At the r²SCAN level, the (101) face of thorium diarsenide [Pnma, orthorhombic] shows a workfunction of 3.63 eV.
At the r²SCAN level, the (301) face of Cs$_3$Au$_2$ [Pnma, orthorhombic] shows a workfunction of 1.74 eV.
At the GGA-PBEsol level, the (10$\bar{1}$1) face of gamma-pentaniobium trisilicide shows a workfunction of 3.95 eV.
At the r²SCAN level, the (010) face of Cu$_6$Al$_5$ [Cm, monoclinic] shows a workfunction of 4.70 eV.
At the r²SCAN level, the (101) surface of CeRuB2 [Pnma] shows a workfunction of 2.53 eV.
At the r²SCAN level, the (11$\bar{2}$2) face of Mn$_2$Fe$_3$Ge [P6$_3$/mmc, hexagonal] shows a workfunction of 4.04 eV.
At the r²SCAN level, the (310) face of Zr$_6$As$_2$O [C2/m, monoclinic] shows a workfunction of 3.75 eV.
According to r2SCAN+rVV10, the (10$\bar{2}$) face of NbTe$_3$ [P2$_1$/m, monoclinic] has a workfunction of 4.73 eV.
According to r2SCAN+rVV10, the (112) face of Sr$_2$MgCu$_2$ [Immm, orthorhombic] has a workfunction of 2.92 eV.
According to r²SCAN, the (013) face of ZrRhSi [Pnma, orthorhombic] has a workfunction of 4.13 eV.
According to LDA, the (100) face of rocksalt zirconium monocarbide has a workfunction of 4.38 eV. Experiment gives ZrC (Fm-3m) a work function of 3.8 eV.
At the r²SCAN level, the (0001) face of Ta$_5$Si$_3$N [P6$_3$/mcm, hexagonal] shows a workfunction of 3.67 eV.
At the r²SCAN level, the (110) face of bcc chromium metal shows a workfunction of 4.67 eV. In the lab, Cr (Im-3m) shows a work function of 4.51 eV (mean of several measurements).
At the r²SCAN level, the (112) surface of Nd2Ni2Al [Immm] (no spin) shows a workfunction of 3.27 eV.
According to r²SCAN, the (110) face of inverse perovskite Yb$_3$PbO has a workfunction of 3.45 eV.
According to r²SCAN, the (211) surface of Sm2ErGa2 [P4/mbm] has a workfunction of 3.32 eV.
According to GGA-PBEsol, the (210) surface of A15 Nb3Os [Pm-3n] has a workfunction of 4.22 eV.
According to r²SCAN, the (11$\bar{2}$2) face of Sc$_3$Mo$_2$Si$_3$ [P6$_3$/mcm, hexagonal] has a workfunction of 3.65 eV.
At the r²SCAN level, the (112) surface of Mo2Si [I4/mcm] shows a workfunction of 4.16 eV.
At the r²SCAN level, the (110) face of CaAg$_2$In [Fm$\bar{3}$m, cubic] shows a workfunction of 3.24 eV.
At the r²SCAN level, the (011) face of Tb$_3$Cu$_4$Ge$_4$ [Immm, orthorhombic] shows a workfunction of 3.73 eV.
According to r²SCAN, the (01$\bar{1}$2) face of Hf$_2$C [P$\bar{3}$m1, trigonal] has a workfunction of 3.39 eV.
According to r2SCAN+rVV10, the (100) face of Ag$_2$Te$_2$Se [R$\bar{3}$m, rhombohedral] has a workfunction of 5.18 eV.
According to r²SCAN, the (015) face of ZrTa$_2$B$_4$ [Immm, orthorhombic] has a workfunction of 4.47 eV.
At the r²SCAN level, the (310) face of ditantalum boride [I4/m, tetragonal] shows a workfunction of 4.05 eV.
At the r²SCAN level, the (001) surface of YAg2 [I4/mmm] shows a workfunction of 4.35 eV.
According to r2SCAN+rVV10, the (11-20) surface of PbTe2 [P-3m1] has a workfunction of 4.30 eV.
According to r²SCAN, the (10$\bar{1}$1) face of Ca$_2$Zn$_{15}$Ga$_2$ [R$\bar{3}$m, rhombohedral] has a workfunction of 3.83 eV.
According to r²SCAN, the (110) surface of ScIn2 [Cmmm] has a workfunction of 4.26 eV.
According to r²SCAN, the (110) face of Cu$_4$AgZn$_5$ [P4/mmm, tetragonal] has a workfunction of 4.73 eV.
At the r²SCAN level, the (112) face of tetragonal TaNi$_3$ (without spin polarization) shows a workfunction of 4.93 eV.
At the r²SCAN level, the (10$\bar{1}$4) face of Sc$_2$CdO [R$\bar{3}$m, rhombohedral] shows a workfunction of 3.25 eV.